DFT results

Calculations on the SiF4* → SiF3* + F* step on ruthenium/silicon-terminated CsCl-type RuSi(110) with RPBE//rev-vdW-DF2 (remark: not checked against measurements) yield a reaction energy with each species adsorbed separately of -0.06 eV.
Calculations on the reaction Ta(NtBu)(NMe2)3 → C10H26N4Ta* + H* (by C-H scission; Ta(NtBu)(NMe2)3 = (tert-butylimido)tris(dimethylamido)tantalum) at a full inhibitor layer of (dimethylamino)trimethylsilane (bound by SiMe3(NMe2) → SiC5H14N* + ½ H2; 1.9 per nm²) on clean Ru(0001) (supercell area of 1.57 nm²) with rev-vdW-DF2//r2SCAN+rVV10 (remark: not checked against measurements; the inhibitors move aside, over an unknown barrier) yield a ΔE, separated reactants → adsorbed products of 0.40 eV.
With optB88-vdW//rev-vdW-DF2, we obtain for the reaction HCO* → CH* + O* on Cu(111) (remark: not checked against measurements) a reaction energy with each species adsorbed separately of 0.63 eV.
Calculations on surface decomposition of CH3C(CH2)NH2* to CH2C(CH2)NH2* + H* on the Si termination of NiSi2(111) with rev-vdW-DF2 (remark: not checked against measurements) yield a reaction energy with each species adsorbed separately of -0.27 eV.
Calculations on the reaction WF6 → WF5* + F* at a full inhibitor layer of bis(dimethylamino)dimethylsilane (bound by SiMe2(NMe2)2 + H* → SiC4H12N* + C2H7N; 1.8 per nm²) on a-Al2O3 with an OH site density of 7.2 sites/nm² (supercell area of 1.11 nm²) with r2SCAN+rVV10 (remark: not checked against measurements; a product has no bond to the surface, and might desorb; a surface atom is drawn up, over an unknown barrier; one patch of a glass that a learned potential made; other bonds change too; the slab has a lower form) yield a ΔE, separated reactants → adsorbed products of -2.30 eV.
Calculations on the etch step HCl(g) → Cl (on 1 Ti) + H (on 1 O) (HCl splitting its H-Cl bond, starting over Ti and O) on (110)-oriented rutile TiO2 with a bare surface (cell area 1.15 nm²) with HSE06-D3(BJ)//r2SCAN+rVV10 (remark: not checked against measurements; sensitive to the slab's thickness) yield a reaction energy from the separated reactants to the product of -1.61 eV.
Calculations on the reaction MoH2(Cp)* → MoH(Cp)* + H* on Si-terminated Mo3Si(110) with r2SCAN+rVV10//rev-vdW-DF2 (remark: this method puts whole depositions too far uphill) yield a reaction energy with each species adsorbed separately of -0.11 eV.
With optB88-vdW//rev-vdW-DF2, we obtain for the surface reaction C2H5* + O* ⟶ C2H4* + OH* on the Mo(110) slab (remark: not checked against measurements) a reaction energy with each species adsorbed separately of 0.61 eV.
Calculations on the reaction O-H* + HfI4 → O-HfI3* + HI at a full inhibitor layer of bis(dimethylamino)dimethylsilane (bound by SiMe2(NMe2)2 + H* → SiC4H12N* + C2H7N; 2.1 per nm²), less one molecule per cell, on a-SiO2 with an OH site density of 4.1 sites/nm² (supercell area of 1.45 nm²) with rev-vdW-DF2//r2SCAN+rVV10 (remark: not checked against measurements; one patch of a glass that a learned potential made; the reference layer relaxed to a lower form; the separated products may be too high; the slab has a lower form) yield an energy of the separated products relative to the separated reactants of -0.17 eV.
With rev-vdW-DF2, we obtain for the decomposition SiFI* → SiF* + I* over Si-terminated IrSi(011), indexed with b < a < c (remark: not checked against measurements) a reaction energy with each species adsorbed separately of 0.11 eV.
With RPBE//rev-vdW-DF2, we obtain for the reaction NiCl2* + SiI3* → NiCl* + SiClI3* on Ni/Si-terminated NiSi(111) (remark: this method puts whole depositions too far uphill) a reaction energy with each species adsorbed separately of 0.59 eV.
With RPBE//rev-vdW-DF2, we obtain for the reaction CoCp(CO)* → Co(Cp)* + CO* on Al/Co-terminated CoAl(110) (remark: this method puts whole depositions too far uphill; may include the slab's own magnetism) a reaction energy with each species adsorbed separately of -0.76 eV.
Calculations on the etch step (*Si)SiCl3 → *SiCl + SiCl2(g) (SiCl2 leaving; once the site has reacted with 2 Cl2; Ge in place of one of the site's Si neighbours) on Si(100)-(2×1):Cl with one Cl on each dimer atom (cell area 1.18 nm²) with HSE06-D3(BJ)//r2SCAN+rVV10 (remark: r2SCAN+rVV10 missed its lab check on desorption; includes the strain of a crowded layer) yield a ΔE to the separated products of 1.08 eV and a desorption energy of the gaseous reaction product of 0.41 eV.
Calculations on the reaction Ir(EtCp)* + H* → Ir* + EtCpH* on Al/Ir-terminated IrAl(110) (EtCpH: 1-ethylcyclopentadiene) with r2SCAN+rVV10//rev-vdW-DF2 (remark: this method puts whole depositions too far uphill) yield a reaction energy with each species adsorbed separately of 1.12 eV.
Calculations on the reaction between the adsorbates Ti(N(CH3)2)2Cl2 and AlI2 that leaves Ti(N(CH3)2)2Cl and AlClI2 bound to the aluminum-terminated (110) face of gamma-TiAl with r2SCAN+rVV10//rev-vdW-DF2 (remark: this method puts whole depositions too far uphill; the slab's lower magnetic state isn't used) yield a reaction energy with each species adsorbed separately of 0.17 eV.
With optB88-vdW//r2SCAN+rVV10, we obtain for the reaction [C3H7O]* + HfCl4 → Cl* + [C3H7O]HfCl3 at a full inhibitor layer of isopropanol (bound by iPrOH → C3H7O* + ½ H2; 4.0 per nm²) on clean W(110) (supercell area of 1.48 nm²) (remark: not checked against measurements) a ΔE, separated reactants → adsorbed products of -1.05 eV.